Simulation summary

formula & space group & method & remark & formation energy [eV/atom] \\
\hline
orthorhombic AlNb$_2$O$_8$Ti & No. 21 & MACE-MPA-0 (machine-learned potential) & - & -2.89 \\
BeAg2HfTe3Se & P1 & SCAN+rVV10 & doubtful: it includes the strain energy of another functional's geometry & -0.39 \\
trigonal BeMg$_2$Te$_6$Zn$_3$ & No. 156 & LDA & doubtful: it includes the strain energy of another functional's geometry & -0.48 \\
tetragonal ordered ZnS$_{0.25}$Se$_{0.5}$Te$_{0.25}$ & No. 121 & HSE06 & - & -0.80 \\
trigonal Al$_2$BaHg$_2$Mg & No. 164 & AM05 & - & -0.28 \\
cubic Al$_4$HfSc & No. 216 & LAK & - & -0.53 \\
Cd2As2O7 & C2/c & PBEsol & - & -1.28 \\
Na2In2S3Se & C2 & r2SCAN+SOC & - & -1.07 \\